DFT results

The reaction MoO2Cl2 → MoO2Cl* + Cl* at a full inhibitor layer of butyltrihydroxysilane (bound by Si(nBu)(OH)3 → SiC4H11O3* + ½ H2; 5.2 per nm²) on bare Mo(110) (1.54 nm² cell, gas at 10 Pa) was studied in transition-state theory on r2SCAN+rVV10 (remark: not checked against measurements; from a constrained structure, not a true saddle; includes a rearrangement of the surface; the adsorbed precursor is ionized, so this holds only at about one per cell; the inhibitors move aside, over an unknown barrier; the product can fall back, so it assumes a further step that takes 1 s; the reference layer relaxed to a lower form; the top may be a constrained point on the way into the layer; with estimated vibrations), where its log10 of the net turnover frequency in s⁻¹ at 250 °C, neglecting competing reactions equals -21.2, its log10 of the net turnover frequency in s⁻¹ at 400 °C, neglecting competing reactions equals -19.7 and its log10 of the net turnover frequency in s⁻¹ at 550 °C, neglecting competing reactions equals -18.7.